Simulation summary

compound; symmetry; system; experimental value; method; remark; result
YAG (yttrium aluminium garnet); -; -; -; DFT-r2SCAN; with most of the surface rearranged; "Wulff-averaged surface energy 1.72 J/m2; degree of flatness of the equilibrium particle shape 1; elongation ratio of the Wulff shape 1; sphericity Ψ of the equilibrium particle shape 0.95; formation energy of a 5-nanometer particle -3.430 eV/atom"
wollastonite (monocalcium silicate); P1̄; -; -; DFT-r2SCAN; -; "Wulff-averaged surface energy 1.12 J/m2; percentage of total facet area from the dominant form in the equilibrium morphology 38 %; degree of flatness of the equilibrium particle shape 1.54; elongation ratio of the Wulff shape 1.04; sphericity Ψ of the equilibrium particle shape 0.87; formation energy of a 5-nanometer particle -3.150 eV/atom"
Sc₆Mg₂B₈F; P3m1; -; -; DFT-r2SCAN; -; "Wulff-averaged surface energy 0.97 J/m2; percentage of total facet area from the dominant form in the equilibrium morphology 63 %; degree of flatness of the equilibrium particle shape 3.94; elongation ratio of the Wulff shape 1; sphericity Ψ of the equilibrium particle shape 0.69; formation energy of a 5-nanometer particle -0.809 eV/atom"
BaPtO3; C2/m; -; -; DFT-r2SCAN; -; "Wulff-averaged surface energy 0.65 J/m2; percentage of total facet area from the dominant form in the equilibrium morphology 51 %; degree of flatness of the equilibrium particle shape 1.07; elongation ratio of the Wulff shape 3.35; sphericity Ψ of the equilibrium particle shape 0.78; formation energy of a 5-nanometer particle -1.618 eV/atom"
La₅Th₃Ti₄N₁₄; P4mm; -; -; DFT-r2SCAN; -; "Wulff-averaged surface energy 1.07 J/m2; percentage of total facet area from the dominant form in the equilibrium morphology 44 %; degree of flatness of the equilibrium particle shape 1.72; elongation ratio of the Wulff shape 1; sphericity Ψ of the equilibrium particle shape 0.85; formation energy of a 5-nanometer particle -1.637 eV/atom"
Sc₃₅GeN₃₁; P4mm; -; -; DFT-r2SCAN; -; "Wulff-averaged surface energy 0.97 J/m2; percentage of total facet area from the dominant form in the equilibrium morphology 50 %; degree of flatness of the equilibrium particle shape 2.03; elongation ratio of the Wulff shape 1; sphericity Ψ of the equilibrium particle shape 0.76; formation energy of a 5-nanometer particle -1.900 eV/atom"
NaVB2O6; Cmc21; -; -; DFT-r2SCAN; -; "Wulff-averaged surface energy 0.22 J/m2; percentage of total facet area from the dominant form in the equilibrium morphology 68 %; degree of flatness of the equilibrium particle shape 8.09"
ScZr₂Pd₂; I4/mmm; -; -; DFT-r2SCAN; -; "Wulff-averaged surface energy 1.53 J/m2; degree of flatness of the equilibrium particle shape 1.04; elongation ratio of the Wulff shape 1; sphericity Ψ of the equilibrium particle shape 0.93; formation energy of a 5-nanometer particle -0.414 eV/atom"
Ti₄WMoBi₂; P4/mmm; face: (0 0 1); -; DFT-r2SCAN; -; "Wulff-averaged surface energy 0.91 J/m2; percentage of total facet area from the dominant form in the equilibrium morphology 49 %; degree of flatness of the equilibrium particle shape 1.67; elongation ratio of the Wulff shape 1; sphericity Ψ of the equilibrium particle shape 0.81; formation energy of a 5-nanometer particle 0.089 eV/atom"
Na₂Zn₁₁S₁₂; P4̄m2; face: (1 1 12); -; r2SCAN+rVV10; -; "Wulff-averaged surface energy 0.58 J/m2; percentage of total facet area from the dominant form in the equilibrium morphology 37 %; degree of flatness of the equilibrium particle shape 1.74; elongation ratio of the Wulff shape 1; sphericity Ψ of the equilibrium particle shape 0.87; formation energy of a 5-nanometer particle -0.905 eV/atom"
Cs₂Ni₁₅Ir₃In₁₆Sb₄; R3m; -; -; r2SCAN+rVV10; -; "Wulff-averaged surface energy 0.32 J/m2; percentage of total facet area from the dominant form in the equilibrium morphology 81 %; degree of flatness of the equilibrium particle shape 7.76; elongation ratio of the Wulff shape 1; sphericity Ψ of the equilibrium particle shape 0.49; formation energy of a 5-nanometer particle -0.122 eV/atom"
Co₁₀As₃; P6₃/mmc; -; -; DFT-r2SCAN; -; "Wulff-averaged surface energy 1.09 J/m2; percentage of total facet area from the dominant form in the equilibrium morphology 65 %; degree of flatness of the equilibrium particle shape 1; elongation ratio of the Wulff shape 1.63; sphericity Ψ of the equilibrium particle shape 0.90; formation energy of a 5-nanometer particle 0.149 eV/atom"
Pd₆S; P3̄m1; -; -; DFT-r2SCAN; -; "Wulff-averaged surface energy 0.88 J/m2; percentage of total facet area from the dominant form in the equilibrium morphology 45 %; degree of flatness of the equilibrium particle shape 1.78; elongation ratio of the Wulff shape 1"
Na2Sr3LaCuZn4Si5; R3m; -; -; r2SCAN+rVV10; -; "Wulff-averaged surface energy 0.52 J/m2; percentage of total facet area from the dominant form in the equilibrium morphology 68 %; degree of flatness of the equilibrium particle shape 4.12; elongation ratio of the Wulff shape 1; sphericity Ψ of the equilibrium particle shape 0.66; formation energy of a 5-nanometer particle -0.297 eV/atom"
Rb₂BaTi₂O₆; I4/mmm; -; -; DFT-r2SCAN; -; "Wulff-averaged surface energy 0.23 J/m2; percentage of total facet area from the dominant form in the equilibrium morphology 56 %; degree of flatness of the equilibrium particle shape 2.46; elongation ratio of the Wulff shape 1; sphericity Ψ of the equilibrium particle shape 0.74; formation energy of a 5-nanometer particle -2.841 eV/atom"
WSiO₅; P4/n; -; -; DFT-r2SCAN; -; "Wulff-averaged surface energy 0.58 J/m2; percentage of total facet area from the dominant form in the equilibrium morphology 47 %; degree of flatness of the equilibrium particle shape 4.06; elongation ratio of the Wulff shape 1; sphericity Ψ of the equilibrium particle shape 0.67; formation energy of a 5-nanometer particle -2.514 eV/atom"
Sc₃Zr₆Ga₂Ge₆Te; Pmmn; -; -; r2SCAN+rVV10; -; "Wulff-averaged surface energy 0.61 J/m2; percentage of total facet area from the dominant form in the equilibrium morphology 72 %; degree of flatness of the equilibrium particle shape 4.89; elongation ratio of the Wulff shape 1.07; sphericity Ψ of the equilibrium particle shape 0.60; formation energy of a 5-nanometer particle -0.788 eV/atom"
Au; P63/mmc; -; Au (fcc, Fm-3m): mean surface energy = 1.4 J/m² (solid surface tension); r2SCAN+rVV10; -; "Wulff-averaged surface energy 1.28 J/m2; percentage of total facet area from the dominant form in the equilibrium morphology 36 %; degree of flatness of the equilibrium particle shape 1; elongation ratio of the Wulff shape 1.03; sphericity Ψ of the equilibrium particle shape 0.94; formation energy of a 5-nanometer particle 0.176 eV/atom"
NaLi2Sc4W5Co2; P4/mmm; -; -; DFT-r2SCAN; -; "Wulff-averaged surface energy 0.69 J/m2; percentage of total facet area from the dominant form in the equilibrium morphology 74 %; degree of flatness of the equilibrium particle shape 5.21; elongation ratio of the Wulff shape 1; sphericity Ψ of the equilibrium particle shape 0.60; formation energy of a 5-nanometer particle 0.157 eV/atom"
SrRh3O6; Cmcm; -; -; DFT-r2SCAN; -; "Wulff-averaged surface energy 1.20 J/m2; percentage of total facet area from the dominant form in the equilibrium morphology 35 %; degree of flatness of the equilibrium particle shape 1.4; elongation ratio of the Wulff shape 1; sphericity Ψ of the equilibrium particle shape 0.92; formation energy of a 5-nanometer particle -1.280 eV/atom"
CsScSe2; R-3m; -; -; r2SCAN+rVV10; -; "Wulff-averaged surface energy 0.39 J/m2; percentage of total facet area from the dominant form in the equilibrium morphology 84 %; degree of flatness of the equilibrium particle shape 1; elongation ratio of the Wulff shape 1.17; sphericity Ψ of the equilibrium particle shape 0.84; formation energy of a 5-nanometer particle -1.766 eV/atom"
Cs₂Ca₂(SO₄)₃; P2₁3; -; -; DFT-r2SCAN; with most of the surface rearranged; "Wulff-averaged surface energy 0.52 J/m2; percentage of total facet area from the dominant form in the equilibrium morphology 44 %; degree of flatness of the equilibrium particle shape 1; elongation ratio of the Wulff shape 1; formation energy of a 5-nanometer particle -2.202 eV/atom"
CsIn₂Te₄; C2/m; -; -; r2SCAN+rVV10; -; "Wulff-averaged surface energy 0.24 J/m2; percentage of total facet area from the dominant form in the equilibrium morphology 33 %; degree of flatness of the equilibrium particle shape 1.21; elongation ratio of the Wulff shape 1.59; sphericity Ψ of the equilibrium particle shape 0.87; formation energy of a 5-nanometer particle -0.547 eV/atom"
NaHf₂Ta₂Al₁₃Si; P4/nmm; -; -; DFT-PBEsol; -; "Wulff-averaged surface energy 0.59 J/m2; percentage of total facet area from the dominant form in the equilibrium morphology 76 %; degree of flatness of the equilibrium particle shape 5.96; elongation ratio of the Wulff shape 1; sphericity Ψ of the equilibrium particle shape 0.57; formation energy of a 5-nanometer particle -0.180 eV/atom"
Na₂Mg₂Zr₈In₃N₄; P3m1; -; -; DFT-r2SCAN; -; "Wulff-averaged surface energy 0.70 J/m2; percentage of total facet area from the dominant form in the equilibrium morphology 62 %; degree of flatness of the equilibrium particle shape 3.05; elongation ratio of the Wulff shape 1; sphericity Ψ of the equilibrium particle shape 0.72; formation energy of a 5-nanometer particle -0.825 eV/atom"
orthorhombic perovskite sodium uranate(V); -; -; -; DFT-r2SCAN; -; "Wulff-averaged surface energy 1.05 J/m2; degree of flatness of the equilibrium particle shape 1.01; elongation ratio of the Wulff shape 1.04; sphericity Ψ of the equilibrium particle shape 0.93; formation energy of a 5-nanometer particle -3.020 eV/atom"
1T'-TaTe2; C2/m; -; -; r2SCAN+rVV10; -; "Wulff-averaged surface energy 0.38 J/m2; percentage of total facet area from the dominant form in the equilibrium morphology 47 %; degree of flatness of the equilibrium particle shape 2.38; elongation ratio of the Wulff shape 1.03; sphericity Ψ of the equilibrium particle shape 0.79; formation energy of a 5-nanometer particle -0.330 eV/atom"
scheelite lutetium vanadate; -; -; -; DFT-PBEsol; -; "Wulff-averaged surface energy 0.94 J/m2; percentage of total facet area from the dominant form in the equilibrium morphology 25 %; degree of flatness of the equilibrium particle shape 1.29; elongation ratio of the Wulff shape 1; sphericity Ψ of the equilibrium particle shape 0.94; formation energy of a 5-nanometer particle -2.934 eV/atom"
SrNb3O6; P63/mcm; -; -; DFT-r2SCAN; -; "Wulff-averaged surface energy 1.33 J/m2; percentage of total facet area from the dominant form in the equilibrium morphology 38 %; degree of flatness of the equilibrium particle shape 1.21; elongation ratio of the Wulff shape 1; sphericity Ψ of the equilibrium particle shape 0.95; formation energy of a 5-nanometer particle -2.721 eV/atom"
hexagonal C40 titanium disilicide; -; -; -; DFT-r2SCAN; -; "Wulff-averaged surface energy 1.65 J/m2; degree of flatness of the equilibrium particle shape 1; elongation ratio of the Wulff shape 1.09; sphericity Ψ of the equilibrium particle shape 0.93; formation energy of a 5-nanometer particle -0.324 eV/atom"
KAlHfSiN₄; P2₁/m; -; -; r2SCAN+rVV10; -; "Wulff-averaged surface energy 1.00 J/m2; percentage of total facet area from the dominant form in the equilibrium morphology 49 %; degree of flatness of the equilibrium particle shape 1.57; elongation ratio of the Wulff shape 1.01; sphericity Ψ of the equilibrium particle shape 0.82; formation energy of a 5-nanometer particle -1.264 eV/atom"
Sr₅Ti₄O₁₁(O₂)₂; C2/m; -; -; r2SCAN+U; -; "Wulff-averaged surface energy 0.85 J/m2; percentage of total facet area from the dominant form in the equilibrium morphology 50 %; degree of flatness of the equilibrium particle shape 1.9; elongation ratio of the Wulff shape 1.04; sphericity Ψ of the equilibrium particle shape 0.82; formation energy of a 5-nanometer particle -3.019 eV/atom"